Simulation summary

## I/Rh(100) with 3.5 I atoms nm⁻² adsorbed on the originally clean surface, removal of one surface atom as Rh(g), 1.15 nm^2 surface supercell
r2SCAN+rVV10 results
remark: not checked against measurements; an upper bound; r2SCAN+rVV10's magnetism here may be an artefact
energy of removal at the most favourable site found, using surface ligands where any are needed: 6.46 eV

## 3R-MoS2 [R3m], Bi on Mo's site
r2SCAN+rVV10 results
d_NN(Bi–S) at q = 0: 2.62 Å
displacement of Bi from the lattice site in charge state 0: 0.04 Å
d_NN(Bi–S) at q = -1: 2.62 Å
displacement of Bi from the lattice site in charge state -1: 0.02 Å
d_NN(Bi–S) at q = -2: 2.64 Å
displacement of Bi from the lattice site in charge state -2: 0.02 Å